DFT results

RPBE//r2SCAN+rVV10 predicts that the reaction SiH4(g) → SiH3* + H* (dissociative adsorption; SiH3 goes to the Ge atom and H to the Si atom) at neighbouring atoms of two dimers in one row (bare Si and bare Ge) on clean Si(001) 2×1 (2.36 nm² supercell) (remark: r2SCAN+rVV10 missed its lab check on barriers; a state with two lone dangling bonds may have a lower, spin-polarized form) has an activation barrier (from the adsorbed state) of 0.38 eV, a transition-state energy (relative to the separated reactants) of 0.56 eV, a reverse barrier of 1.57 eV and an overall barrier (largest rise from any state to a later one) of 0.56 eV. r2SCAN on HSE06 geometries gives the platinum-fluorine pair (Pt_Si–F_i) in diamond cubic Si (Fd-3m, #227) (charge 0, spin 1/2, about Cs symmetry, nucleus: Si with 4 Si at 2.35 to 2.37 Å, 3.81 Å from the atom with the most spin, mean of 2 alike) (remark: sensitive to the k-mesh; the isotropic part lacks core polarization) an isotropic ²⁹Si hyperfine coupling a of -28.5 MHz and an axial ²⁹Si hyperfine coupling b (A∥ = a + 2b) of -3.39 MHz. PBE0-D3(BJ)//ωB97X-D3(BJ) predicts that the gas-phase dissociative ionization e⁻ + AlEtCl → AlCl⁺ + C2H5 + 2 e⁻ (remark: not checked against measurements) has a thermochemical threshold energy at 0 K of 10.45 eV. r2SCAN ΔSCF on r2SCAN+rVV10 geometries predicts that a C atom (in a molecule with no bond to the surface; bonded to 3 H and C; C-C 1.50 Å; one of 2 alike) of intact adsorbed (2,4-dimethylpentadienyl)(ethylcyclopentadienyl)ruthenium on a-SiO2 (4.1 OH/nm²) (surface coverage 0.69 nm⁻²) (remark: not checked against measurements; one small patch, and a learned potential made the glass; the surface is metastable, as it has a lower form) has a core-level C 1s binding-energy shift (relative to C bonded to 3 H and C in gaseous Ru(EtCp)(dmpd), 1.51 Å from its heavy neighbour) of 0.07 eV, an initial-state part of the C 1s shift (relative to C bonded to 3 H and C in gaseous Ru(EtCp)(dmpd), 1.51 Å from its heavy neighbour) of 0.56 eV and a final-state (screening) part of the C 1s shift (relative to C bonded to 3 H and C in gaseous Ru(EtCp)(dmpd), 1.51 Å from its heavy neighbour) of -0.49 eV. PBE0-D3(BJ)//ωB97X-D3(BJ) gives ion-pair production in the gas phase (e + CrOF3 → CrOF2⁺ + F⁻ + e) (remark: not checked against measurements; the double hybrid and the other functionals disagree) a thermochemical threshold energy at 0 K of 11.49 eV. DFT (r2SCAN) gives GaN:La (16.7 cat%), layered hexagonal structure with the layers fixed flat (on a wurtzite-phase (0001) template at -1% epitaxial strain, single quasirandom Ga40La8N48 supercell) (remark: not checked against measurements) a lattice constant a of 3.289 Å and a lattice constant c of 5.793 Å. r2SCAN+rVV10//rev-vdW-DF2 gives the reaction MoH* + H* → Mo* + H2* on Mo(321) (remark: this method puts whole depositions too far uphill) a reaction energy (each species adsorbed separately) of 1.15 eV. scalar-relativistic r2SCAN predicts that an isolated neutral Te–Pt atom pair (lowest-energy electronic state found) has an energy of the next electron configuration found above the lowest (0.4 Å apart) of 0.04 eV, an energy of the next electron configuration found above the lowest (0.6 Å apart) of 0.64 eV, an energy of the next electron configuration found above the lowest (1.2 Å apart) of 0.29 eV, an energy of the next electron configuration found above the lowest (1.3 Å apart) of 0.43 eV, an energy of the next electron configuration found above the lowest (1.4 Å apart) of 0.95 eV and an energy of the next electron configuration found above the lowest (1.5 Å apart) of 0.94 eV.